Computed values

Sr2SeSO2 (Cc) was studied in vdW-DF-C09 (remark: doubtful: it includes the strain energy of another functional's geometry), where its energy relative to the R3m order equals -20.10 meV/atom.
Within Stillinger-Weber (force field), cadmium mercury zinc telluride (CdHgZnTe3) (P3m1) (under biaxial strain of -1.2% in the (0001) plane) is found to have a lowest optical phonon at the zone centre (negative if imaginary) of 35.58 cm⁻¹.
Within LDA, WGeSi (Cmcm) (+0.8% [100] uniaxial strain) is found to have a longest distance from W to its first shell of neighbours of 2.706 Å and a mean transverse strain of -0.111 %.
HfTi3Si2Ge2 (Pm) was studied in r2SCAN, where its density of states within about 0.2 eV of the Fermi level equals 0.263 states/eV per atom.
Within LDA, ScIn4GaN6 (P3m1) is found to have a lattice constant a of 3.453 Å, a lattice constant c of 16.53 Å, a density of 6.401 g/cm³, a mean distance to the nearest neighbour of 2.070 Å, a shortest distance from In to its first shell of neighbours of 2.119 Å and a longest distance from In to its first shell of neighbours of 2.170 Å.
Mo6PtAl (P-4m2) (-3% uniaxial strain along [100]) was studied in PBEsol, where its lattice constant c equals 9.983 Å, its density equals 11.14 g/cm³, its mean distance to the nearest neighbour equals 2.500 Å, its shortest distance from Pt to its first shell of neighbours equals 2.710 Å, its longest distance from Pt to its first shell of neighbours equals 2.797 Å and its mean transverse strain equals 0.748 %.
Within r2SCAN+rVV10, lead tin selenide (PbSnSe2) (R-3m) (+3.6% [11-20] uniaxial strain) is found to have an energy relative to the unstrained cell of 6.533 meV/atom and a uniaxial stress, positive in tension of 2.102 GPa.
Within PET-OMat-S (machine-learned potential), the Ti-Co-Cu-Al compound TiCoCuAl (P4mm) is found to have a volume of 13.1 Å³ per atom.
InTaAs2Cl2 (Pm) (+0.8% biaxial strain in the (001) plane) was studied in optB88-vdW, where its volume equals 27.2 Å³ per atom.
Within r2SCAN, ordered Na0.8Li0.2H (I4/mmm) is found to have a formation energy of -0.29 eV per atom.
Within MACE-MPA-0+D3(BJ) (machine-learned potential), ordered MgS0.5Te0.5 (P3m1) is found to have a volume of 27.5 Å³ per atom.
MgScSe2I (I-4m2) was studied in LDA, where its electron effective mass equals 0.59 electron masses.